| Formula | Case | Method | Remark | Bader charge on Al [e] | net Bader charge of all ligands [e] | Outward atomic displacement of Al [Å] | Shortest surface bond of the Al atom [Å] | Remaining back-bond count of the Al atom to the surface |
|---|---|---|---|---|---|---|---|---|
| fluorinated α-Al2O3(0001), with 10.2 F per nm² | top Al atom (originally bonded to 3 F and 3 O) carrying 2 Br (the surface has 2 F fewer), in a rebuilt form of the surface, 1.37 nm² cell | r2SCAN+rVV10 | the starting site has a lower form; the surface has many rebuilt forms, and lower ones may exist | 2.55 | -1.55 | -0.05 | 1.76 | 4 |